Calculated properties

FeCoGa$_{2}$ (P4/mmm) was studied in r²SCAN, where its unscreened plasma frequency equals 2.83 eV, its rms band velocity at the Fermi level equals 4.05 ×10⁵ m/s, its bulk resistivity × electron mean free path equals 25.9 ×10⁻¹⁶ Ω m², its lowest Drude plasma frequency equals 2.71 eV, its max. plasma freq. equals 3.05 eV and its resistivity scaling figure of merit ρλ for the best axis equals 25.1 ×10⁻¹⁶ Ω m².

Within r2SCAN+rVV10, Fr2AuCl4 (P4/mmm) is found to have a maximum integrated spin magnetization within an atomic sphere of 0.43 Bohr magnetons.

Within r²SCAN, LaPt$_{2}$O$_{4}$ (I4$_{1}$/a) is found to have a reflectance dip wavelength of 590 nm and a reflectance at the dip of 9 %.

Within r2SCAN+rVV10, Sb$_{8}$Se$_{9}$ (R$\bar{3}$m) is found to have an α$_{s}$ (opaque sample) of 45 %, a daylight transmission at 10 nm thickness of 11 %, a width of the hyperbolic region of 0.00 eV and a mean ε2 over 800–2500 nm (interband only, no Drude term) of 13.

Ba$_{2}$RhAuZn$_{6}$ (Fm$\bar{3}$m) was studied in r²SCAN, where its nearest-neighbour Rh–Zn distance equals 2.40 Å, its nearest-neighbour Au–Zn distance equals 2.51 Å and its nearest-neighbour Ba–Zn distance equals 3.47 Å.

Pd$_{3}$Au$_{2}$Ga (Cmmm) was studied in r²SCAN, where its 4p-projected electron count per Ga site in the occupied bands equals 2.1 and its occupied Ga 4p band center relative to the Fermi level equals -4.27 eV.

Within r²SCAN, HfMnRh4Zn2 (P4/mmm) is found to have a log-log slope of magnetic moment versus volume of 0.53 and a B of 192 GPa.

Within r²SCAN, Sc$_{5}$CSe$_{4}$ (I4/mmm) is found to have a 3d-projected electron count per Sc site in the occupied bands of 1.9, an occupied Sc 3d band center relative to the Fermi level of -3.14 eV, a 2p-projected electron count per C site in the occupied bands of 3.5, an occupied C 2p band center relative to the Fermi level of -2.30 eV, a 4p-projected electron count per Se site in the occupied bands of 4.7 and an occupied Se 4p band center relative to the Fermi level of -4.92 eV.

Within r²SCAN, Ti$_{4}$NbN (C2/c) is found to have a DOS at the Fermi level of 0.74 per eV per atom.

Ti4InAlC2 (P-6m2) was studied in r²SCAN, where its ε$_{1}$ at 633 nm equals 8.0 and its optical dielectric constant (imaginary part, 633 nm) equals 20.

Within r²SCAN, CoSnSb (Pmn2$_{1}$) is found to have a magnitude of the spin contribution to the cobalt magnetic moment in the presence of SOC of 0.69 Bohr magnetons.

Ce3Y5N8 (R-3m) was studied in r²SCAN, where its magnetization equals 0.087 T and its Fermi-level spin polarization equals 60 %.

Ba$_{2}$TbSbO$_{6}$ (Fm$\bar{3}$m) was studied in r²SCAN (remark: 4f levels left out), where its linear pressure coefficient of E$_{g}$ equals 80.7 meV/GPa, its calculated band-gap deformation potential dE_g/d ln V equals -11.7 eV, its calculated logarithmic volume derivative of the minimum direct bandgap equals -11.7 eV and its B equals 145 GPa.

Within r2SCAN+U, LiFeO2 (Pna21) is found to have an elastic modulus c$_{11}$ of 154 GPa, an elastic modulus c$_{12}$ of 65.6 GPa, an elastic modulus c$_{13}$ of 60.6 GPa, an elastic modulus c$_{22}$ of 135 GPa, an elastic modulus c$_{23}$ of 55.3 GPa and an elastic modulus c$_{33}$ of 138 GPa.

Sr$_{4}$NTe$_{2}$ (I4/mmm) was studied in r2SCAN+rVV10, where its nearest-neighbour Sr–N distance equals 2.56 Å and its nearest-neighbour Sr–Te distance equals 3.33 Å.

Cs$_{2}$SO$_{3}$ (P$\bar{3}$m1) was studied in r²SCAN, where its nearest-neighbour S–O distance equals 1.53 Å and its nearest-neighbour Cs–O distance equals 2.94 Å.